Relaxed structures from a DFT study of Os on Ga's site in GaN (P63mc)

They can include metastable forms and reference structures, such as a clean host or a free molecule. Learned potentials proposed many of the starting structures, and made any amorphous part.

A periodic cell (Ga149N150Os, charge +2, net moment 1 μB), relaxed in r2SCAN:
300
Lattice="15.919 0 0 -7.9595 13.7863 0 0 0 15.5531" pbc="T T T"
Ga 6.383 1.839 0.001
Ga 9.544 1.84 0.001
Ga 3.26 1.866 0.025
Ga 12.683 1.86 0.028
Ga -1.666 4.646 0.035
Ga 1.654 4.649 0.025
Ga 4.793 4.606 0.002
Ga 7.958 4.597 0
Ga 11.122 4.604 0.004
Ga -3.195 7.363 0.003
Ga -0.003 7.366 0.007
Ga 3.192 7.366 0.001
Ga 6.368 7.351 0
Ga 9.547 7.351 0.001
Ga -4.772 10.096 0.003
Ga -1.59 10.111 0.001
Ga 1.59 10.113 0.001
Ga 4.773 10.104 0.001
Ga 7.955 10.088 0.004
Ga -6.362 12.778 0.035
Ga 6.36 12.812 0.028
Ga -3.174 12.858 0.007
Ga 0.001 12.865 0.001
Ga 3.176 12.863 0.005
N -0.004 1.836 1.867
N 3.19 1.841 1.953
N 6.368 1.838 1.951
N 9.552 1.839 1.951
N 12.732 1.841 1.959
N -1.597 4.597 1.964
N 1.596 4.6 1.953
N 4.774 4.595 1.951
N 7.958 4.595 1.951
N 11.143 4.595 1.953
N -3.186 7.352 1.953
N -0.002 7.353 1.955
N 3.184 7.354 1.951
N 6.366 7.353 1.951
N 9.55 7.352 1.952
N -4.777 10.109 1.953
N -1.593 10.11 1.952
N 1.591 10.11 1.952
N 4.776 10.111 1.951
N 7.958 10.11 1.953
N -6.369 12.862 1.964
N -3.185 12.867 1.955
N -0.001 12.867 1.952
N 3.184 12.868 1.954
N 6.368 12.864 1.959
Ga 1.633 0.901 2.605
Ga 4.794 0.911 2.604
Ga 7.961 0.917 2.596
Ga 11.129 0.914 2.603
Ga 14.295 0.901 2.598
Ga 0.005 3.722 2.605
Ga 3.196 3.684 2.609
Ga 6.371 3.677 2.596
Ga 9.547 3.677 2.596
Ga 12.722 3.681 2.613
Ga 4.778 6.437 2.596
Ga 7.958 6.433 2.594
Ga 11.139 6.436 2.597
Ga -1.596 6.451 2.607
Ga 1.594 6.454 2.604
Ga -3.183 9.192 2.597
Ga -0.001 9.197 2.596
Ga 3.182 9.194 2.596
Ga 6.365 9.187 2.596
Ga 9.551 9.187 2.597
Ga -4.763 11.937 2.607
Ga -1.588 11.945 2.596
Ga 1.588 11.947 2.596
Ga 4.763 11.939 2.603
Ga 7.956 11.935 2.613
N 1.585 0.923 4.536
N 4.773 0.919 4.548
N 7.959 0.919 4.545
N 11.144 0.919 4.549
N 14.332 0.923 4.536
N -0.001 3.669 4.536
N 3.182 3.676 4.55
N 6.366 3.676 4.545
N 9.551 3.676 4.546
N 1.59 6.432 4.548
N 4.774 6.433 4.545
N 7.958 6.433 4.545
N 11.143 6.433 4.546
N -3.185 9.191 4.546
N -0.001 9.191 4.546
N 3.183 9.191 4.545
N 6.366 9.191 4.546
N 9.551 9.191 4.546
N -1.593 11.948 4.546
N 1.591 11.948 4.545
N 4.776 11.949 4.549
N 12.734 3.676 4.553
N -1.592 6.433 4.551
N -4.777 11.949 4.551
N 7.958 11.948 4.553
Ga -0.003 1.837 5.196
Ga 3.188 1.84 5.192
Ga 6.37 1.84 5.188
Ga 9.548 1.84 5.188
Ga 12.731 1.839 5.191
Ga -1.597 4.599 5.191
Ga 1.595 4.599 5.192
Ga 4.78 4.599 5.189
Ga 7.959 4.597 5.186
Ga 11.136 4.598 5.19
Ga -3.188 7.355 5.19
Ga -0.001 7.357 5.191
Ga 3.186 7.355 5.188
Ga 6.368 7.352 5.186
Ga 9.549 7.352 5.187
Ga -4.777 10.106 5.19
Ga -1.592 10.11 5.187
Ga 1.591 10.111 5.187
Ga 4.775 10.107 5.188
Ga 7.958 10.103 5.19
Ga -6.368 12.862 5.191
Ga -3.181 12.865 5.191
Ga 0 12.867 5.187
Ga 3.18 12.866 5.189
Ga 6.365 12.864 5.191
N 0 1.839 7.144
N 3.181 1.837 7.141
N 6.367 1.838 7.138
N 9.551 1.839 7.139
N 12.737 1.837 7.141
N -1.59 4.594 7.141
N 1.589 4.594 7.141
N 4.775 4.595 7.139
N 7.959 4.596 7.137
N 11.142 4.596 7.14
N -3.185 7.353 7.14
N -0.001 7.353 7.14
N 3.183 7.353 7.138
N 6.367 7.353 7.137
N 9.55 7.353 7.138
N -4.777 10.11 7.14
N -1.593 10.11 7.138
N 1.591 10.11 7.138
N 4.775 10.11 7.138
N 7.959 10.11 7.14
N -6.368 12.87 7.141
N -3.184 12.867 7.14
N -0.001 12.867 7.138
N 3.183 12.867 7.139
N 6.367 12.87 7.141
Ga 1.593 0.918 7.78
Ga 4.779 0.917 7.775
Ga 7.959 0.918 7.776
Ga 11.139 0.918 7.775
Ga 14.324 0.918 7.78
Ga -0.001 3.679 7.78
Ga 3.186 3.678 7.774
Ga 6.369 3.677 7.776
Ga 9.549 3.677 7.777
Ga 12.731 3.678 7.774
Ga -1.593 6.438 7.775
Ga 1.592 6.438 7.775
Ga 4.776 6.435 7.776
Ga 7.959 6.434 7.776
Ga 11.141 6.435 7.777
Ga -3.184 9.192 7.777
Ga 0 9.194 7.776
Ga 3.182 9.192 7.776
Ga 6.366 9.189 7.777
Ga 9.551 9.189 7.777
Ga -4.773 11.946 7.775
Ga -1.59 11.947 7.776
Ga 1.59 11.947 7.776
Ga 4.772 11.946 7.775
Ga 7.958 11.945 7.774
N 1.592 0.919 9.743
N 4.777 0.918 9.731
N 7.959 0.918 9.729
N 11.142 0.919 9.73
N 14.327 0.919 9.741
N -0.001 3.678 9.743
N 3.185 3.677 9.731
N 6.367 3.676 9.73
N 9.55 3.676 9.73
N 12.733 3.678 9.731
N -1.593 6.436 9.731
N 1.592 6.436 9.731
N 4.775 6.434 9.73
N 7.959 6.434 9.729
N 11.142 6.434 9.731
N -3.184 9.191 9.73
N -0.001 9.192 9.73
N 3.183 9.192 9.729
N 6.367 9.191 9.73
N 9.551 9.19 9.731
N -4.775 11.947 9.731
N -1.592 11.948 9.73
N 1.591 11.948 9.729
N 4.774 11.948 9.73
N 7.959 11.946 9.731
Ga -0.001 1.838 10.352
Ga 3.195 1.842 10.355
Ga 6.372 1.839 10.364
Ga 9.548 1.839 10.364
Ga 12.725 1.842 10.357
Ga -1.602 4.604 10.356
Ga 1.6 4.604 10.355
Ga 4.782 4.599 10.364
Ga 7.959 4.597 10.365
Ga 11.137 4.599 10.365
Ga -3.188 7.355 10.365
Ga -0.001 7.357 10.364
Ga 3.186 7.357 10.364
Ga 6.368 7.352 10.365
Ga 9.549 7.352 10.366
Ga -4.776 10.106 10.365
Ga -1.592 10.11 10.366
Ga 1.591 10.111 10.365
Ga 4.775 10.107 10.364
Ga 7.959 10.104 10.365
Ga -6.366 12.855 10.356
Ga -3.181 12.865 10.364
Ga 0 12.867 10.365
Ga 3.18 12.866 10.364
Ga 6.365 12.857 10.357
N 3.192 1.841 12.325
N 6.369 1.839 12.321
N 9.551 1.839 12.321
N 12.73 1.842 12.322
N -1.6 4.601 12.326
N 1.598 4.602 12.325
N 4.776 4.596 12.322
N 7.959 4.596 12.321
N 11.142 4.596 12.322
N -3.187 7.353 12.321
N -0.002 7.354 12.322
N 3.185 7.355 12.321
N 6.367 7.352 12.321
N 9.55 7.352 12.321
N -4.777 10.108 12.321
N -1.593 10.11 12.321
N 1.591 10.111 12.321
N 4.776 10.11 12.321
N 7.959 10.109 12.322
N -6.368 12.858 12.326
N -3.184 12.866 12.322
N 0 12.867 12.321
N 3.184 12.868 12.321
N 6.368 12.861 12.322
N 0.004 1.841 12.352
Ga 1.618 0.904 12.878
Ga 14.305 0.907 12.9
Ga -0.001 3.707 12.878
Ga 4.791 0.913 12.951
Ga 7.961 0.917 12.955
Ga 11.133 0.916 12.951
Ga 3.194 3.683 12.951
Ga 6.371 3.677 12.956
Ga 9.547 3.677 12.956
Ga 12.722 3.68 12.956
Ga -1.596 6.449 12.954
Ga 4.778 6.437 12.956
Ga 7.958 6.433 12.958
Ga 11.139 6.436 12.957
Ga 1.594 6.451 12.951
Ga -3.183 9.192 12.955
Ga 0 9.196 12.957
Ga 3.182 9.194 12.955
Ga 6.365 9.187 12.956
Ga 9.551 9.187 12.957
Ga -4.765 11.937 12.954
Ga -1.588 11.946 12.957
Ga 1.589 11.947 12.957
Ga 4.767 11.942 12.951
Ga 7.956 11.936 12.956
N 1.589 0.894 14.93
N 4.778 0.912 14.909
N 7.962 0.916 14.91
N 11.149 0.916 14.91
N 14.352 0.934 14.908
N -0.023 3.687 14.93
N 3.179 3.674 14.912
N 6.366 3.673 14.912
N 9.548 3.674 14.912
N 12.729 3.674 14.916
N -1.592 6.439 14.912
N 1.587 6.44 14.909
N 4.771 6.434 14.912
N 7.957 6.433 14.912
N 11.143 6.434 14.913
N -3.182 9.193 14.911
N 0 9.192 14.912
N 3.182 9.195 14.91
N 6.363 9.19 14.912
N 9.551 9.191 14.913
N -4.771 11.946 14.912
N -1.592 11.948 14.912
N 1.593 11.949 14.912
N 7.954 11.945 14.916
N 4.776 11.956 14.91
Os 0.048 1.866 15.45

A periodic cell (Ga149N150Os, charge +1), relaxed in r2SCAN:
300
Lattice="15.919 0 0 -7.9595 13.7863 0 0 0 15.5531" pbc="T T T"
Ga 6.375 1.84 0.002
Ga 9.541 1.84 0.002
Ga 3.231 1.852 0.021
Ga 12.685 1.852 0.021
Ga -1.63 4.631 0.021
Ga 1.627 4.631 0.021
Ga 4.784 4.601 0.002
Ga 7.958 4.597 0
Ga 11.132 4.601 0.002
Ga -3.191 7.36 0.002
Ga -0.001 7.361 0.004
Ga 3.188 7.36 0.002
Ga 6.368 7.352 0
Ga 9.549 7.352 0
Ga -4.774 10.102 0.002
Ga -1.592 10.111 0.001
Ga 1.589 10.111 0.001
Ga 4.771 10.102 0.002
Ga 7.958 10.099 0.002
Ga -6.357 12.818 0.021
Ga 6.354 12.818 0.021
Ga -3.178 12.863 0.004
Ga -0.001 12.866 0.001
Ga 3.175 12.863 0.004
N -0.001 1.838 1.915
N 3.187 1.84 1.96
N 6.367 1.839 1.953
N 9.55 1.839 1.953
N 12.729 1.84 1.96
N -1.597 4.599 1.96
N 1.594 4.599 1.96
N 4.774 4.596 1.954
N 7.958 4.596 1.952
N 11.142 4.596 1.954
N -3.186 7.353 1.953
N -0.001 7.353 1.954
N 3.183 7.353 1.953
N 6.366 7.353 1.953
N 9.55 7.353 1.953
N -4.777 10.11 1.953
N -1.593 10.11 1.953
N 1.591 10.11 1.953
N 4.774 10.11 1.953
N 7.958 10.11 1.954
N -6.368 12.862 1.96
N -3.185 12.867 1.954
N -0.001 12.868 1.953
N 3.182 12.867 1.954
N 6.365 12.862 1.96
Ga 1.604 0.911 2.595
Ga 4.783 0.916 2.601
Ga 7.958 0.918 2.595
Ga 11.133 0.916 2.601
Ga 14.312 0.911 2.595
Ga -0.001 3.692 2.595
Ga 3.189 3.68 2.605
Ga 6.368 3.677 2.595
Ga 9.548 3.677 2.595
Ga 12.728 3.68 2.605
Ga -1.595 6.443 2.601
Ga 1.592 6.443 2.601
Ga 4.776 6.435 2.595
Ga 7.958 6.434 2.594
Ga 11.14 6.435 2.595
Ga -3.184 9.192 2.595
Ga -0.001 9.194 2.594
Ga 3.181 9.192 2.595
Ga 6.366 9.189 2.595
Ga 9.551 9.189 2.595
Ga -4.77 11.943 2.601
Ga -1.591 11.947 2.594
Ga 1.588 11.947 2.594
Ga 4.767 11.943 2.601
Ga 7.958 11.941 2.605
N 1.587 0.921 4.541
N 4.774 0.919 4.549
N 7.958 0.919 4.546
N 11.142 0.919 4.549
N 14.329 0.921 4.541
N -0.001 3.673 4.541
N 6.366 3.676 4.546
N 9.55 3.676 4.546
N -1.593 6.434 4.549
N 1.59 6.434 4.549
N 4.774 6.434 4.546
N 7.958 6.434 4.545
N 11.142 6.434 4.546
N -3.185 9.191 4.546
N -0.001 9.191 4.546
N 3.182 9.191 4.546
N 6.366 9.191 4.546
N 9.55 9.191 4.546
N -4.777 11.949 4.549
N -1.593 11.948 4.546
N 1.59 11.948 4.546
N 4.774 11.949 4.549
N 3.182 3.677 4.551
N 12.734 3.677 4.551
N 7.958 11.948 4.551
Ga -0.001 1.838 5.192
Ga 3.184 1.838 5.188
Ga 6.368 1.839 5.187
Ga 9.548 1.839 5.187
Ga 12.732 1.838 5.188
Ga -1.594 4.597 5.188
Ga 1.591 4.597 5.188
Ga 4.777 4.597 5.187
Ga 7.958 4.596 5.185
Ga 11.139 4.597 5.187
Ga -3.187 7.354 5.187
Ga -0.001 7.355 5.188
Ga 3.184 7.354 5.187
Ga 6.367 7.352 5.185
Ga 9.549 7.352 5.185
Ga -4.777 10.108 5.187
Ga -1.593 10.11 5.186
Ga 1.59 10.11 5.186
Ga 4.774 10.108 5.187
Ga 7.958 10.107 5.187
Ga -6.368 12.866 5.188
Ga -3.183 12.866 5.188
Ga -0.001 12.867 5.186
Ga 3.18 12.866 5.188
Ga 6.366 12.866 5.188
N -0.001 1.838 7.143
N 3.181 1.837 7.14
N 6.366 1.839 7.138
N 9.55 1.839 7.138
N 12.735 1.837 7.14
N -1.592 4.595 7.14
N 1.589 4.595 7.14
N 4.775 4.596 7.138
N 7.958 4.596 7.138
N 11.141 4.596 7.138
N -3.186 7.353 7.138
N -0.001 7.354 7.139
N 3.183 7.353 7.138
N 6.366 7.353 7.138
N 9.55 7.353 7.138
N -4.777 10.11 7.138
N -1.593 10.11 7.138
N 1.591 10.11 7.138
N 4.775 10.11 7.138
N 7.958 10.109 7.138
N -6.369 12.869 7.14
N -3.185 12.867 7.139
N -0.001 12.867 7.138
N 3.182 12.867 7.139
N 6.366 12.869 7.14
Ga 1.591 0.919 7.781
Ga 4.777 0.918 7.775
Ga 7.958 0.919 7.776
Ga 11.14 0.918 7.775
Ga 14.325 0.919 7.781
Ga -0.001 3.677 7.781
Ga 3.184 3.678 7.774
Ga 6.367 3.677 7.777
Ga 9.549 3.677 7.777
Ga 12.732 3.678 7.774
Ga -1.594 6.436 7.775
Ga 1.591 6.436 7.775
Ga 4.775 6.434 7.777
Ga 7.958 6.434 7.776
Ga 11.141 6.434 7.777
Ga -3.185 9.191 7.776
Ga -0.001 9.192 7.776
Ga 3.182 9.191 7.776
Ga 6.366 9.19 7.777
Ga 9.55 9.19 7.777
Ga -4.775 11.947 7.775
Ga -1.592 11.948 7.776
Ga 1.589 11.948 7.776
Ga 4.772 11.947 7.775
Ga 7.958 11.946 7.774
N 1.59 0.92 9.741
N 4.776 0.918 9.729
N 7.958 0.919 9.729
N 11.14 0.918 9.729
N 14.327 0.92 9.741
N -0.001 3.676 9.741
N 3.184 3.678 9.728
N 6.367 3.677 9.73
N 9.55 3.677 9.73
N 12.732 3.678 9.728
N -1.594 6.436 9.729
N 1.591 6.436 9.729
N 4.775 6.434 9.73
N 7.958 6.434 9.73
N 11.142 6.434 9.73
N -3.185 9.191 9.729
N -0.001 9.192 9.73
N 3.182 9.191 9.729
N 6.366 9.191 9.73
N 9.55 9.191 9.73
N -4.776 11.947 9.729
N -1.593 11.948 9.73
N 1.59 11.948 9.73
N 4.773 11.947 9.729
N 7.958 11.946 9.728
Ga -0.001 1.838 10.37
Ga 3.19 1.841 10.36
Ga 6.369 1.839 10.366
Ga 9.548 1.839 10.366
Ga 12.726 1.841 10.36
Ga -1.6 4.601 10.36
Ga 1.597 4.601 10.36
Ga 4.778 4.598 10.367
Ga 7.958 4.597 10.367
Ga 11.139 4.598 10.367
Ga -3.187 7.355 10.366
Ga -0.001 7.355 10.365
Ga 3.184 7.355 10.366
Ga 6.367 7.352 10.367
Ga 9.549 7.352 10.367
Ga -4.777 10.108 10.366
Ga -1.593 10.11 10.367
Ga 1.59 10.11 10.367
Ga 4.774 10.108 10.366
Ga 7.958 10.106 10.367
Ga -6.368 12.859 10.36
Ga -3.183 12.866 10.365
Ga -0.001 12.867 10.367
Ga 3.18 12.866 10.365
Ga 6.365 12.859 10.36
N 3.192 1.842 12.318
N 6.368 1.839 12.32
N 9.548 1.839 12.32
N 12.725 1.842 12.318
N -1.601 4.602 12.318
N 1.599 4.602 12.318
N 4.775 4.596 12.322
N 7.958 4.596 12.321
N 11.141 4.596 12.322
N -3.187 7.354 12.32
N -0.001 7.353 12.321
N 3.184 7.354 12.32
N 6.367 7.353 12.321
N 9.55 7.353 12.321
N -4.777 10.108 12.32
N -1.593 10.11 12.321
N 1.591 10.11 12.321
N 4.774 10.108 12.32
N 7.958 10.109 12.322
N -6.368 12.857 12.318
N -3.185 12.867 12.321
N -0.001 12.867 12.321
N 3.182 12.867 12.321
N 6.365 12.857 12.318
N -0.001 1.838 12.361
Ga 1.617 0.904 12.917
Ga 14.299 0.904 12.917
Ga -0.001 3.708 12.917
Ga 4.784 0.917 12.955
Ga 7.958 0.918 12.957
Ga 11.132 0.917 12.955
Ga 3.188 3.68 12.958
Ga 6.369 3.677 12.959
Ga 9.548 3.677 12.959
Ga 12.728 3.68 12.958
Ga -1.596 6.443 12.955
Ga 1.594 6.443 12.955
Ga 4.776 6.435 12.959
Ga 7.958 6.434 12.959
Ga 11.14 6.435 12.959
Ga -3.184 9.192 12.957
Ga -0.001 9.194 12.959
Ga 3.181 9.192 12.957
Ga 6.366 9.189 12.959
Ga 9.551 9.189 12.959
Ga -4.77 11.941 12.955
Ga -1.591 11.947 12.959
Ga 1.588 11.947 12.959
Ga 4.768 11.941 12.955
Ga 7.958 11.942 12.958
N 1.626 0.899 14.905
N 4.781 0.916 14.911
N 7.958 0.917 14.912
N 11.135 0.916 14.911
N 14.29 0.899 14.905
N -0.001 3.717 14.905
N 3.182 3.676 14.916
N 6.367 3.675 14.913
N 9.55 3.675 14.913
N 12.734 3.676 14.916
N -1.593 6.442 14.911
N 1.591 6.442 14.911
N 4.774 6.435 14.913
N 7.958 6.434 14.913
N 11.143 6.435 14.913
N -3.183 9.192 14.912
N -0.001 9.192 14.913
N 3.18 9.192 14.912
N 6.365 9.191 14.913
N 9.551 9.191 14.913
N -4.77 11.944 14.911
N -1.592 11.948 14.913
N 1.59 11.948 14.913
N 4.768 11.944 14.911
N 7.958 11.949 14.916
Os -0.001 1.838 15.441

A periodic cell (Ga149N150Os, charge +2, net moment 1 μB), relaxed in HSEsol:
300
Lattice="15.8109 0 0 -7.9054 13.6926 0 0 0 15.4283" pbc="T T T"
Ga 6.34 1.826 0
Ga 9.48 1.827 0
Ga 12.598 1.847 0.028
Ga 3.24 1.854 0.025
Ga -1.656 4.614 0.034
Ga 1.644 4.618 0.025
Ga 4.761 4.575 0
Ga 7.904 4.566 -0.001
Ga 11.047 4.572 0.002
Ga -3.173 7.313 0.001
Ga -0.003 7.316 0.006
Ga 3.17 7.316 0
Ga 6.325 7.301 -0.001
Ga 9.483 7.301 -0.001
Ga -4.74 10.028 0.001
Ga -1.579 10.043 0
Ga 1.579 10.044 0
Ga 4.741 10.036 0
Ga 7.901 10.02 0.002
Ga -6.319 12.691 0.034
Ga 6.317 12.726 0.028
Ga -3.152 12.771 0.006
Ga 0.001 12.777 0
Ga 3.155 12.776 0.004
N -0.008 1.822 1.84
N 3.166 1.828 1.939
N 6.324 1.826 1.936
N 9.487 1.826 1.936
N 12.645 1.829 1.945
N -1.586 4.565 1.949
N 1.585 4.567 1.939
N 4.741 4.564 1.936
N 7.904 4.564 1.936
N 11.067 4.564 1.938
N -3.164 7.302 1.938
N -0.002 7.302 1.94
N 3.161 7.303 1.936
N 6.323 7.303 1.936
N 9.485 7.302 1.936
N -4.745 10.041 1.938
N -1.583 10.041 1.937
N 1.581 10.041 1.937
N 4.743 10.042 1.936
N 7.904 10.042 1.938
N -6.326 12.775 1.949
N -3.164 12.78 1.94
N -0.001 12.78 1.937
N 3.163 12.781 1.939
N 6.325 12.776 1.945
Ga 1.618 0.896 2.581
Ga 4.76 0.906 2.583
Ga 7.906 0.911 2.573
Ga 11.054 0.907 2.582
Ga 14.199 0.896 2.575
Ga 0.004 3.692 2.581
Ga 3.174 3.658 2.588
Ga 6.327 3.652 2.574
Ga 9.482 3.652 2.574
Ga 12.635 3.656 2.592
Ga -1.585 6.407 2.585
Ga 1.582 6.408 2.583
Ga 4.745 6.393 2.574
Ga 7.904 6.39 2.572
Ga 11.063 6.392 2.575
Ga -3.162 9.129 2.575
Ga -0.001 9.134 2.574
Ga 3.16 9.131 2.573
Ga 6.322 9.125 2.574
Ga 9.486 9.124 2.575
Ga -4.731 11.856 2.585
Ga -1.577 11.864 2.574
Ga 1.577 11.865 2.573
Ga 4.731 11.858 2.582
Ga 7.902 11.853 2.592
N 1.572 0.918 4.499
N 4.74 0.913 4.513
N 7.904 0.913 4.509
N 11.068 0.913 4.513
N 14.236 0.917 4.499
N -0.001 3.642 4.499
N 3.16 3.651 4.515
N 6.322 3.651 4.509
N 9.486 3.651 4.51
N 12.648 3.651 4.518
N -1.581 6.389 4.516
N 1.579 6.388 4.513
N 4.741 6.389 4.509
N 7.904 6.39 4.509
N 11.067 6.39 4.51
N -3.163 9.128 4.51
N -0.001 9.128 4.51
N 3.161 9.128 4.509
N 6.323 9.129 4.51
N 9.485 9.129 4.51
N -4.745 11.868 4.516
N -1.582 11.867 4.51
N 1.581 11.867 4.509
N 4.743 11.869 4.513
N 7.904 11.867 4.518
Ga 3.165 1.827 5.15
Ga 6.326 1.827 5.146
Ga 9.483 1.827 5.146
Ga 12.645 1.826 5.149
Ga -1.586 4.566 5.149
Ga 1.583 4.567 5.15
Ga 4.747 4.567 5.147
Ga 7.904 4.565 5.143
Ga 11.061 4.567 5.148
Ga -3.166 7.304 5.147
Ga -0.001 7.307 5.148
Ga 3.164 7.305 5.146
Ga 6.324 7.302 5.143
Ga 9.484 7.302 5.144
Ga -4.744 10.038 5.147
Ga -1.582 10.041 5.144
Ga 1.58 10.042 5.144
Ga 4.742 10.039 5.146
Ga 7.904 10.035 5.148
Ga -6.325 12.775 5.149
Ga -3.159 12.778 5.148
Ga 0 12.78 5.144
Ga 3.158 12.778 5.147
Ga 6.322 12.777 5.149
Ga -0.003 1.824 5.156
N 0 1.826 7.09
N 3.159 1.824 7.085
N 6.323 1.826 7.082
N 9.486 1.826 7.082
N 12.651 1.824 7.085
N -1.579 4.563 7.085
N 1.578 4.563 7.085
N 4.742 4.564 7.083
N 7.904 4.564 7.081
N 11.067 4.564 7.084
N -3.163 7.302 7.083
N -0.001 7.303 7.084
N 3.161 7.303 7.082
N 6.323 7.303 7.081
N 9.485 7.303 7.081
N -4.745 10.041 7.083
N -1.582 10.041 7.082
N 1.58 10.041 7.081
N 4.743 10.041 7.082
N 7.905 10.041 7.084
N -6.325 12.783 7.085
N -3.163 12.78 7.084
N -0.001 12.78 7.081
N 3.161 12.78 7.083
N 6.324 12.783 7.085
Ga 1.582 0.911 7.72
Ga 4.747 0.911 7.712
Ga 7.905 0.912 7.712
Ga 11.064 0.911 7.712
Ga 14.227 0.912 7.719
Ga -0.001 3.654 7.72
Ga 3.164 3.653 7.712
Ga 6.326 3.652 7.713
Ga 9.484 3.652 7.713
Ga 12.645 3.653 7.712
Ga -1.583 6.394 7.712
Ga 1.581 6.394 7.712
Ga 4.744 6.392 7.713
Ga 7.905 6.39 7.712
Ga 11.065 6.391 7.714
Ga -3.162 9.129 7.713
Ga -0.001 9.131 7.713
Ga 3.161 9.13 7.712
Ga 6.323 9.127 7.713
Ga 9.486 9.126 7.714
Ga -4.741 11.864 7.712
Ga -1.58 11.866 7.713
Ga 1.579 11.866 7.712
Ga 4.74 11.865 7.712
Ga 7.904 11.864 7.712
N 1.581 0.913 9.67
N 4.745 0.912 9.654
N 7.905 0.912 9.652
N 11.066 0.913 9.653
N 14.23 0.913 9.667
N -0.001 3.652 9.67
N 3.163 3.653 9.655
N 6.324 3.651 9.653
N 9.485 3.651 9.653
N 12.647 3.653 9.654
N -1.582 6.392 9.654
N 1.581 6.392 9.654
N 4.743 6.391 9.653
N 7.905 6.39 9.652
N 11.067 6.39 9.653
N -3.162 9.129 9.653
N -0.001 9.129 9.652
N 3.161 9.13 9.652
N 6.323 9.128 9.653
N 9.486 9.128 9.653
N -4.743 11.866 9.654
N -1.581 11.867 9.652
N 1.58 11.867 9.652
N 4.742 11.867 9.653
N 7.905 11.865 9.654
Ga -0.001 1.825 10.272
Ga 3.174 1.829 10.272
Ga 6.329 1.827 10.28
Ga 9.483 1.827 10.28
Ga 12.638 1.829 10.275
Ga -1.592 4.573 10.273
Ga 1.589 4.573 10.272
Ga 4.749 4.568 10.28
Ga 7.905 4.566 10.281
Ga 11.061 4.567 10.281
Ga -3.166 7.306 10.281
Ga -0.001 7.308 10.28
Ga 3.165 7.307 10.28
Ga 6.325 7.302 10.281
Ga 9.484 7.302 10.282
Ga -4.743 10.037 10.281
Ga -1.581 10.042 10.281
Ga 1.58 10.042 10.281
Ga 4.742 10.039 10.28
Ga 7.905 10.035 10.281
Ga -6.323 12.767 10.273
Ga -3.159 12.777 10.28
Ga 0 12.779 10.281
Ga 3.159 12.778 10.28
Ga 6.322 12.77 10.275
N 3.171 1.829 12.228
N 6.326 1.827 12.222
N 9.486 1.827 12.222
N 12.643 1.83 12.226
N -1.59 4.57 12.229
N 1.588 4.571 12.228
N 4.744 4.565 12.223
N 7.905 4.565 12.222
N 11.066 4.565 12.224
N -3.165 7.303 12.223
N -0.002 7.304 12.224
N 3.164 7.305 12.222
N 6.324 7.303 12.222
N 9.485 7.302 12.223
N -4.745 10.039 12.223
N -1.582 10.041 12.223
N 1.581 10.042 12.222
N 4.744 10.041 12.222
N 7.905 10.04 12.224
N -6.324 12.77 12.229
N -3.163 12.779 12.224
N 0 12.78 12.222
N 3.162 12.78 12.223
N 6.325 12.774 12.226
N 0.003 1.828 12.262
Ga 1.608 0.896 12.773
Ga 4.759 0.907 12.846
Ga 7.907 0.911 12.85
Ga 11.057 0.909 12.847
Ga 14.206 0.9 12.8
Ga -0.001 3.684 12.773
Ga 3.173 3.658 12.846
Ga -1.586 6.405 12.849
Ga 1.583 6.408 12.846
Ga 3.161 9.132 12.85
Ga -4.733 11.856 12.849
Ga 4.735 11.86 12.847
Ga 6.328 3.652 12.851
Ga 9.482 3.652 12.851
Ga 12.636 3.656 12.851
Ga 4.745 6.394 12.851
Ga 7.904 6.39 12.853
Ga 11.063 6.393 12.852
Ga -3.161 9.129 12.85
Ga 0 9.134 12.852
Ga 6.322 9.125 12.851
Ga 9.486 9.124 12.852
Ga -1.577 11.865 12.852
Ga 1.578 11.866 12.852
Ga 7.902 11.854 12.851
N 1.576 0.891 14.812
N 4.746 0.906 14.79
N 7.908 0.909 14.791
N 11.075 0.91 14.791
N 14.259 0.93 14.794
N 3.157 3.649 14.793
N 6.322 3.648 14.792
N 9.484 3.648 14.793
N 12.644 3.649 14.797
N -0.022 3.659 14.812
N -1.581 6.395 14.794
N 1.576 6.396 14.79
N 4.739 6.391 14.792
N 7.903 6.389 14.793
N 11.068 6.39 14.794
N -3.16 9.13 14.792
N 0 9.13 14.793
N 3.16 9.133 14.791
N 6.32 9.128 14.793
N 9.487 9.129 14.794
N -4.739 11.866 14.794
N -1.581 11.867 14.793
N 1.582 11.868 14.793
N 4.744 11.876 14.791
N 7.9 11.865 14.797
Os 0.053 1.857 15.315
